Simulation summary

Formula	Case	Functional	Remark	Result
Si–Si bond oxidation in SiH2(SiH3)-SiH3 (Si cluster model) by aqueous HO2⁻	2 further explicit waters, etchant at 1 mol/L, multistep oxidation	DLPNO-CCSD(T)/CBS//B3LYP-D4 plus ωB97M-V/SMD solvation	this method missed its lab check; the change with temperature is unreliable	log10 of the Eyring rate per bond in s⁻¹ (80 °C, 1 mol/L of etchant) 4.2
aq. ClO⁻ oxidation of Ge(SiH3)3-SiH3 (Ge-Si bond, cluster model for SiGe)	3 further explicit waters, etchant at 1 mol/L, multistep oxidation	ωB97M-V/C-PCM//B3LYP-D4	this method missed its lab check; the change with temperature is unreliable; only the oxidant's O transfer was searched, and its Cl transfer may be much faster; ωB97M-V's barriers for Ge and SiGe are far above those from measured etch rates	log10 of the Eyring rate per bond in s⁻¹ (80 °C, 1 mol/L of etchant) 3.8
the aqueous cleavage of the Si-N bond of SiF3-NHCH3 (a cluster model of SiCN) by HF with H3O⁺	3 further explicit waters, etchant at 1 mol/L, its parts already together, associative path	r2SCAN-D4/SMD//B3LYP-D4	this method missed its lab check; the change with temperature is unreliable; ωB97M-V's Si-N barriers are far below those from measured etch rates	log10 of the Eyring rate per bond in s⁻¹ (80 °C, 1 mol/L of preassociated etchant) 2.0
the aqueous cleavage of the Si-N bond of SiF3-N(SiH3)2 (a cluster model of silicon nitride) by F⁻	4 further explicit waters, etchant at 1 mol/L, associative path	LC-ωPBE-D3(BJ)/SMD//B3LYP-D4	this method missed its lab check; the change with temperature is unreliable; ωB97M-V's Si-N barriers are far below those from measured etch rates	log10 of the Eyring rate per bond in s⁻¹ (80 °C, 1 mol/L of etchant) 5.7
aq. HO2⁻ oxidation of Si(GeH3)(OH)2-GeH3 (Si-Ge bond, cluster model for SiGe)	6 further explicit waters, etchant at 1 mol/L, multistep oxidation	PBE0-D3(BJ)/SMD//B3LYP-D4	this method missed its lab check; the change with temperature is unreliable; ωB97M-V's barriers for Ge and SiGe are far above those from measured etch rates	log10 of the Eyring rate per bond in s⁻¹ (80 °C, 1 mol/L of etchant) 5.8
HF2⁻ attack on a Si(GeH3)(OH)2-GeH3 cluster representing SiGe with Si–Ge bond rupture in aqueous medium	1 further explicit water, etchant at 1 mol/L, associative path	ωB97M-V/C-PCM//B3LYP-D4	this method missed its lab check; the change with temperature is unreliable; with so few waters the barrier may be far off; ωB97M-V's barriers for Ge and SiGe are far above those from measured etch rates	log10 of the Eyring rate per bond in s⁻¹ (80 °C, 1 mol/L of etchant) 5.0
the aqueous cleavage of the Hf-O bond of Hf(OH)3-OHf(OH)3 (a cluster model of HfO2) by HF	4 further explicit waters, etchant at 1 mol/L, a path on which the metal first binds the new group	PBE0-D3(BJ)/SMD//B3LYP-D4	this method missed its lab check; the change with temperature is unreliable; the metal has fewer neighbors than in many solids, so may react far more easily than its film; the metal may hold too few waters; ωB97M-V's barriers on metals are below measured ones; forms with a further bridge, which can be much lower, were left out	log10 of the Eyring rate per bond in s⁻¹ (80 °C, 1 mol/L of etchant) 5.7
Si-H cleavage, SiH2(GeH3)-H cluster for SiGe, F⁻ with NH4⁺, aqueous	3 further explicit waters, etchant at 1 mol/L, its parts already together, associative path	PBE0-D3(BJ)/SMD//B3LYP-D4	this method missed its lab check; the change with temperature is unreliable	log10 of the Eyring rate per bond in s⁻¹ (80 °C, 1 mol/L of preassociated etchant) -1.7
aqueous-phase Sn–O bond scission by HF + H3O⁺ in the SnO model cluster Sn(OH)-OSnOH	3 further explicit waters, etchant at 1 mol/L, its parts already together, a path on which the metal first binds the new group	ωB97M-V/C-PCM//B3LYP-D4	this method missed its lab check; the change with temperature is unreliable; rough, as its top isn't a saddle; the metal has fewer neighbors than in many solids, so may react far more easily than its film; the metal may hold too few waters; ωB97M-V's barriers on metals are below measured ones; forms with a further bridge, which can be much lower, were left out	log10 of the Eyring rate per bond in s⁻¹ (80 °C, 1 mol/L of preassociated etchant) 7.0
the aqueous cleavage of the Si-O bond of SiF3-OSi(OH)3 (a cluster model of SiO2) by HF	2 further explicit waters, etchant at 1 mol/L, associative path	DLPNO-CCSD(T)/CBS//B3LYP-D4 plus ωB97M-V/SMD solvation	this method missed its lab check; the change with temperature is unreliable	log10 of the Eyring rate per bond in s⁻¹ (80 °C, 1 mol/L of etchant) 3.6
aqueous-phase F⁻ attack that cleaves the Si–N bond of the SiN_x model cluster Si(OH)3-NH2	6 further explicit waters, etchant at 1 mol/L, associative path	LC-ωPBE-D3(BJ)/SMD//B3LYP-D4	this method missed its lab check; the change with temperature is unreliable; ωB97M-V's Si-N barriers are far below those from measured etch rates	log10 of the Eyring rate per bond in s⁻¹ (80 °C, 1 mol/L of etchant) 5.6
Si–C cleavage reaction Si(OH)F2–CH3 + F⁻ + NH4⁺ in water (cluster model of low-k OSG)	3 further explicit waters, etchant at 1 mol/L, its parts already together, associative path	LC-ωPBE-D3(BJ)/SMD//B3LYP-D4	this method missed its lab check; the change with temperature is unreliable	log10 of the Eyring rate per bond in s⁻¹ (80 °C, 1 mol/L of preassociated etchant) -11.6